Formula & Space group & System & Method & Result \\
\hline
orthorhombic BaO$_{8}$Sr$_{3}$V$_{2}$ & Amm2 & - & PET-OMat-S (machine-learned potential) & aggregate shear-wave velocity V$_{S}$ 3.316 km/s; elastic Debye temperature θ$_{D}$ 452.0 K \\
tetragonal AgSb$_{5}$Sn$_{4}$ & I4/mmm & (100) surface, 8.5 Å thick & DFT-LDA & E$_{vac}$ − E$_{F}$ 4.72 eV \\
orthorhombic AlPt$_{5}$Zn$_{2}$ & Pbam & (100) surface, 8.1 Å thick & r2SCAN meta-GGA & E$_{vac}$ − E$_{F}$ 4.87 eV \\
cubic Al$_{4}$PSb$_{3}$ & P$\bar{4}$3m & - & r2SCAN+D4 & linear birefringence (e-ray index minus o-ray index) 0.000 \\